Task: estimate the r2SCAN+U+rVV10 result for Mn₂FeCl₆ in No. 58.
Answer: largest atomic moment 4.47 μB, magnetisation 0.00 T and lead of parallel spins over the best other order -35 meV per magnetic atom

Task: estimate the r²SCAN result for BaLaScTcO₆ in No. 146.
Answer: largest atomic moment 1.65 μB, magnetisation 0.00 T and lead of parallel spins over the best other order -31 meV per magnetic atom